{"compound": "B₂Zr", "space_group": "P3̄m1", "system": "Pd_{Zr}, 1 of 18 replaced", "method": "SevenNet-l3i5 (machine-learned potential)", "substitution energy [eV]": 3.7}